Formula, Symmetry, Case, Method, Remark, Result
Hf3MoS5Te3, P3m1, -, rev-vdW-DF2, -, ρ_calc 6.928 g/cm^3; mean nearest-neighbour distance 2.594 Å; unit-cell edge length a 3.615 Å; unit-cell parameter c 24.87 Å; average Mo-site bond length (3 nearest neighbors) 2.445 Å
triclinic C9H9NO2, P-1, (001) in-plane biaxial strain of +1.2%, rVV10, doubtful, hole effective mass (harmonic mean over directions) 7.438 m₀
tetragonal Ni2CoRu5, I4/mmm, at 16 gigapascals, r2SCAN meta-GGA, -, magnetic moment 0.3 Bohr magnetons per atom
trigonal Sn3Cu3Pd4Ni2, P3m1, -, r2SCAN meta-GGA, -, enthalpy of formation -0.2 eV atom⁻¹